Simulation summary

When the F_i⁰ defect in KAlF4 (potassium aluminium tetrafluoride) (P4/mbm) (24-atom cell, chemical potentials of the pure elements) is calculated with r2SCAN meta-GGA (remark: doubtful: it includes the strain energy of another functional's geometry), the formation energy E_f is 0.98 eV. We ran PET-OMAD-S (machine-learned potential) on the H_i⁰ defect in gray arsenic (R-3m) (32-atom cell, chemical potentials of the pure elements) (remark: doubtful: it relaxed to a cell whose proportions differ from the given one's by over 8%) and found that its formation energy E_f is 0.89 eV. We ran DFT (PBE) on the Ti_Mo⁰ defect in TiMo (Pm-3m) (32-atom supercell, Mo-rich conditions) (remark: doubtful: it includes the strain energy of another functional's geometry) and found that its formation energy E_f is 0.14 eV. We ran DFT-LDA on the Te_S⁰ defect (next to 2 Bi and 4 Sc) in a sheet of BiScSSeTe (20-atom cell, chemical potentials of the pure elements) and found that its formation energy E_f is 1.29 eV. When the v_Al⁰ defect (next to 8 Al, 2 Ta, 1 Ti and 1 W) in Al18Ta4WTi (Cmmm) (48-atom cell, chemical potentials of the pure elements) is calculated with r2SCAN meta-GGA (remark: doubtful: it includes the strain energy of another functional's geometry), the formation energy E_f is 2.44 eV. When the v_In⁰ defect in AlInCdO4 (R3m) (28-atom cell, chemical potentials of the pure elements) is calculated with DFT-LDA (remark: doubtful: it includes the strain energy of another functional's geometry), the formation energy E_f is 8.95 eV. When the Ni_i⁰ defect in NiCoSi4 (R-3m) (24-atom cell, chemical potentials of the pure elements) is calculated with DFT (PBEsol), the formation energy E_f is 0.51 eV. We ran DFT (PBE) on a neutral O vacancy in delafossite LaCuO2 (R-3m) (32-atom cell, from the pure elements) and found that its formation energy E_f is 5.07 eV.